We ran DFT-HSE06 on a vacancy on the aluminum sublattice (V_{Al}) in alpha-aluminium oxide (spin magnetic moments of 2 and 3 μB in charge states +1 and 0, respectively, metastable in charge state +1) (remark: may be a broken-symmetry spin state; the spin is unsure) and found that its (+1/0) level relative to the valence band maximum is 0.95 eV and its (+1/0) level's depth below the conduction band minimum is 7.16 eV. We ran r2SCAN+SOC on AlAuLu (P-62m) (after r2SCAN structural relaxation) and found that its (ρ₀λ)_a, constant mean free path is 26.8 ×10⁻¹⁶ Ω m², its ρλ along the c axis at constant λ is 11.3 ×10⁻¹⁶ Ω m² and its resistivity scaling figure of merit ρλ (constant-λ approximation, from orientation-averaged σ) is 18.4 ×10⁻¹⁶ Ω m². We ran HSE06 ΔSCF on r2SCAN+rVV10 geometries on a surface Si atom (bonded to 3 Si, and to F of the adsorbate; 3.2 Å below the adsorbate-free surface's top heavy atom) beside reacted NF3 (split into N (on Si) and 3 × F (on Si)) on silicon (100) surface in the 2×1 reconstruction with one chlorine atom bonded to each dimer atom (0.85 nm⁻² coverage) (remark: other products may be lower) and found that its silicon 2p3/2 ionisation energy referred to the adsorbate-free surface's vacuum level after calibration against a single measured line is 106.26 eV and its Si 2p3/2 relative binding energy (substrate line set to zero) is 1.19 eV. When the reaction Hf-O + NH3 → Hf-NH2 + H-O of one molecule with one Hf-O bond in a-HfO2 (for one 3.55 Å bond chosen for a low-energy transition state, attacked Hf bonded to 6 O, leaving O bonded to 3 Hf at 85°, 95° and 126° to that bond) is calculated with PBE0-D3(BJ) on r2SCAN+rVV10 geometries (remark: not checked against measurements; a learned potential made the glass; other bonds change too; the search is unsure in glasses with a metal; counted from a lower form of the glass), the pre-reactive complex energy relative to the separated reactants (free molecule and empty glass) is 0.27 eV. When a Zn atom (neighbours O at 1.91, 1.95, 1.99 and 2.02 Å; nearest metal Zn at 2.91 Å; 2.35 Å from the defect) at interstitial H (charge 0; as H on metal; nearest metals Zn at 1.7 Å, In at 2.2 Å, Zn at 2.3 Å, Zn at 2.7 Å and In at 3.2 Å) in amorphous indium zinc oxide with an atomic In:Zn ratio of 1:2 is calculated with LAK on r2SCAN geometries (remark: a learned potential made the glass; the structure isn't a minimum in HSE06; the isotropic part lacks core polarization; this form is never the stable one in HSE06), the ⁶⁷Zn Fermi contact coupling constant is -7.8 MHz, the smallest-magnitude ⁶⁷Zn A-tensor principal component is -5.1 MHz, the ⁶⁷Zn hyperfine principal value (intermediate in magnitude) is -7.5 MHz and the ⁶⁷Zn HFC tensor principal value of greatest magnitude is -10.7 MHz. When IrF5* on Al/Ir-terminated IrAl(110) is calculated with rev-vdW-DF2 (remark: some starts fell apart, so it may be short-lived), the shortest bond from adsorbate Ir to surface Ir is 2.52 Å, the shortest interfacial F–Al bond, adsorbate F to surface Al is 1.85 Å and the longest Ir-F bond length in the adsorbate is 2.06 Å. When interstitial H near the interfaces of the Si(001)/SiO2/HfO2 stack (1.6 Å into the amorphous SiO2 from interface 1, the upper (001) face of Si against SiO2, bonded to 1 Si at charge +1, bonded to 1 Si at charge -1, Fermi level at the VBM of Si, against H2 molecules) is calculated with HISS (remark: one site in one model; probably a metastable form; not checked against measurements), the E_f (q = 0) is 2.40 eV. We ran LAK on r2SCAN geometries on an O atom (bonded to 3 In at 2.05 to 2.11 Å) in amorphous phase of In-Ga-Zn-O with 4:1:1 cation stoichiometry (undefected host, quenched structure no. 1) (remark: such values missed their lab check; a learned potential made the glass) and found that its C_Q(¹⁷O) is 4.61 MHz. We ran LC-ωPBE-D3(BJ)/SMD//B3LYP-D4 on the aqueous cleavage of the Si-C bond of Si(OH)3-CH2SiH3 (a cluster model of SiC or SiCO) by OH⁻ (1 further explicit water, etchant at 1 mol/L, associative path) (remark: this method missed its lab check; the change with temperature is unreliable; with so few waters the separated reactants lie too high, so the etchant seems too reactive) and found that its log10 of the reaction rate per bond in 1/s from the Eyring equation at 80 °C with 1 M etchant is -1.7. When W on Ga's site in ZnInGaO4 (R3m) is calculated with DFT-HSE06, the PL FWHM (300 K, hole capture, initial charge +2) is 0.71 eV. We ran ωB97M-V/SMD//B3LYP-D4 with 12 explicit outer waters on aqueous [Bi(C4H4O6)(H2O)5]⁺ (pentagonal bipyramidal, singlet, ligand bound by 1 alcohol O and 1 carboxyl O, protonated at alcohol O and carboxyl O; ligand, in any protonation state: L-tartrate) and found that its total IAO charge on the outer water molecules is 0.28 e. When the reaction WI5(g) → WI4(g) + I(g) is calculated with PBE0-D3(BJ)//ωB97X-D3(BJ) (remark: not checked against measurements), the BDE at 0 K is 1.27 eV. When the gas-phase reaction BH2N(C(CH3)(NCH(CH3)2))(CH(CH3)2) → BH2N(C(CH3)(NCHCH3))(CH(CH3)2) + CH3 is calculated with a collision-limit estimate on PBE0-D3(BJ) with Lindemann falloff (remark: not checked against measurements), the log10(k_max / s⁻¹) at 300 °C in 100 Pa N2, with k_max an upper bound on the rate constant is -8.9. We ran PBEsol on r2SCAN+rVV10 geometries on a free-standing (001) film of 6 cation layers cut from polar orthorhombic (Pca21) Hf0.5Zr0.5O2 (polar axis c, Hf and Zr in alternate planes, 1×2 cell, with 2 × (OH⁻ added on the positive face and H⁺ added on the negative face), doped with 2 Y for Hf and 1 O vacancy per 53 Å² cell, dopants in the outermost cation layer at the polarization's negative face) (remark: not checked against measurements; sensitive to the arrangement of H) and found that its E_vac offset change vs. undoped film (P+ face minus P− face) is -0.75 eV. We ran RPBE//rev-vdW-DF2 on the reaction SiF* + H* → HF* + Si* on Co/Si-terminated CoSi(100) (remark: not checked against measurements) and found that its reaction energy E_rxn, non-interacting separate adsorbates is 1.08 eV. We ran r2SCAN on r2SCAN+rVV10 geometries on reacted HCl (split into Cl (on Si) and H (on Ge)) on bare Si0.5Ge0.5(100), with buckled dimers (p(2×2)) (coverage 0.82 per nm²) (remark: one random arrangement of the alloy; other products may be lower) and found that its change in vacuum level on adsorption (after minus before) is 0.09 eV. When subsurface interstitial O under the Si-terminated IrSi(011) surface (axes b < a < c, 1.3 O atoms/nm², most stable site 2.15 to 4.3 Å deep) is calculated with BEEF-vdW on rescaled rev-vdW-DF2 geometries (remark: the same calculation in rev-vdW-DF2 missed its lab check on pure metals; a whole plane shifted sideways, so it may depend on the slab's size), the oxygen absorption energy from H2O gas with release of H2 gas (positive = endothermic) is 2.45 eV and the relative energy vs. surface O is 2.35 eV. We ran ωB97X-D3(BJ) on gaseous BaH2 (name: barium dihydride) and found that its barium–hydrogen distance (centre to ligand) is 2.276 Å and its bond angle ∠(H–Ba–H) is 118 degrees. When [TiOF(OH)3]²⁻(aq) (spin singlet, distorted square-pyramidal coordination) is calculated with ωB97M-V/SMD//B3LYP-D4 with no outer waters, the Ti-F bond order (Wiberg) is 0.51, the Wiberg bond index between titanium and the oxo oxygen is 1.62, the minimum Ti–OH Wiberg bond order is 0.59 and the greatest Wiberg bond index from Ti to a hydroxido ligand is 0.61. When an O atom (bonded to 2 Zr at 2.03 to 2.09 Å and 1 Hf at 2.05 Å; 3.8 Å into the orthorhombic Hf0.5Zr0.5O2 from the electrode's outer plane that the polarization points away from) in a stack of orthorhombic Hf0.5Zr0.5O2 slab between the (111) surfaces of two TiN electrodes, with a further 5.6 O atoms per square nanometre is calculated with DFT-r2SCAN (remark: one small model of the interface; the oxide has a head-to-head domain wall), the ground-state QTAIM charge of O is -1.33 e and the increase in electron population on the core-hole atom from states within about 1 eV of the Fermi energy is 0.00. We ran r2SCAN+rVV10 on the band of the bend of HfH bonded to five C, N and O (mixed with the torsion of OH bonded to Si; one mode per cell) at the reacting site after the step O-Hf(C5H5)(NMe2)2* → O-HfH(C5H5)(NMe2)* + MeN=CH2 (earlier: HfCp(NMe2)3 binds at O-H and loses NMe2 as HNMe2) on α-cristobalite SiO2(101) with 4.9 single silanols per nm² (1.6 nm² cell) (remark: not checked against measurements; the product may have lower forms) and found that its out-of-plane IR intensity per cell is 40 km/mol. When the gas-phase ion-pair formation e⁻ + Mo(O)Et → MoO⁻ + C2H5⁺ + e⁻ is calculated with B2GP-PLYP-D3(BJ)//ωB97X-D3(BJ) (remark: not checked against measurements; a ground state's spin is unsure), the 0 K thermochemical threshold energy is 9.78 eV. When ScCl3 (R-3) is measured, the formation enthalpy is -2.444 eV/atom (298 K, solution calorimetry). When scandium trichloride (R-3) is calculated with rev-vdW-DF2 (remark: not checked against measurements; has imaginary modes), the ΔHf is -2.32 eV per atom. We ran r2SCAN+SOC + Boltzmann transport with a constant mean free path on Tl2Au (I4/mcm) (after r2SCAN structural relaxation) (remark: the same calculation in r2SCAN missed its lab check) and found that its Hall carrier density at 295 K from the absolute value of the average Hall coefficient is 3.27 ×10²² cm⁻³ and its μ_Hall/ℓ (T = 295 K, MFP ℓ in nm) is 1.09 cm2/V·s. We ran DFT-r2SCAN on InGaZnO4 (R3m) with Ti on 25% of the In sites (3.1×10²¹ cm⁻³) (crystal with Ga and Zn in separate layers, periodic array of neutral dopants, at the undoped r2SCAN lattice, no spin-orbit coupling) (remark: not checked against measurements; dopant states pin the Fermi level, so the carrier count is an estimate) and found that its mean energy of the lowest minority-spin Ti d level in the conduction band (above the valence band edge) is 3.89 eV, its bottom of the lowest minority-spin Ti d level in the conduction band (above the valence band edge) is 3.62 eV, its top of the lowest minority-spin Ti d level in the conduction band (above the valence band edge) is 4.01 eV, its filling of the lowest minority-spin Ti d level in the conduction band is 0.0 % and its share on Ti of the lowest minority-spin Ti d level in the conduction band is 72 %. We ran HSE06 ΔSCF on r2SCAN+rVV10 geometries on a Cl atom (in Cl3Si; bonded to Si; one of 2 alike) of reacted SiCl4 (split into Cl3Si (on Al and N) and Cl (on Al)) on AlN(10-10) (clean surface) (1.08 nm⁻² coverage) (remark: its lab check passed, but had no case like this; other products may be lower) and found that its chlorine 2p3/2 ionisation energy referred to the adsorbate-free surface's vacuum level after calibration against a single measured line is 204.89 eV. We ran scalar-relativistic LDA on the O–Pd pair (neutral atoms, isolated) (lowest potential curve found, separated-atom asymptote set to zero) (remark: not checked against measurements) and found that its two-body interaction energy at 0.2 Å separation is 6985.6 eV, its two-body interaction energy at 0.25 Å separation is 4340.4 eV, its two-body interaction energy at 0.3 Å separation is 2824.7 eV, its two-body interaction energy at 0.35 Å separation is 1924.8 eV, its two-body interaction energy at 0.4 Å separation is 1366.8 eV and its two-body interaction energy at 0.45 Å separation is 998.9 eV. We ran r2SCAN + transition-state theory with r2SCAN vibrations on V_Ta-V_Si divacancy in tantalum disilicide (P6222) (remark: this method missed its lab check on diffusion in compounds; a lower path may exist) and found that its log₁₀(Dd / cm² s⁻¹) of the defect itself at 300 °C, perpendicular to the c axis is -28.5. We ran HSE06 ΔSCF on a Si atom (bonded to 1 Cl at 2.08 Å and 3 Si at 2.35 to 2.40 Å; bonded to the added Cl; 0.7 Å into the Si from the interface) at a Si dangling bond (backed by three Si) with added Cl (charge 0; 0.3 Å into the amorphous HfO2 from the interface) in a stack of HfO2 layer on the (001) surface of silicon (remark: atoms' shifts narrowly missed their lab check; one small model of the interface; the frozen core made Si's shifts 12% too large in test molecules) and found that its Si 2p CLS vs. the average BE inside defect-free Si is 0.82 eV. When the Nb–Hf pair (neutral atoms, isolated) (head-on impact, CM-frame energies, lowest electronic state obtained) is calculated with scalar-relativistic Hartree-Fock (remark: not checked against measurements), the minimum internuclear distance at a collision energy of 300 eV is 0.936 Å, the minimum internuclear distance at a collision energy of 1000 eV is 0.699 Å and the minimum internuclear distance at a collision energy of 3000 eV is 0.517 Å. We ran DFT-r2SCAN on face-centered cubic gold (remark: not checked against measurements) and found that its product of bulk resistivity and electron mean free path, ρ₀λ, for constant mean free path is 8.52 ×10⁻¹⁶ Ω m². When H2 adsorbed on Rh(111) precovered with 9.9 O per nm² (1.01 nm² cell) is calculated with rev-vdW-DF2 (remark: this method missed its lab check on clean surfaces; it may split as it lands; the search may have missed a lower arrangement of the layer; it binds differently on the clean surface), the change in E_ads with respect to the pristine surface (positive = less strongly bound) is 0.39 eV.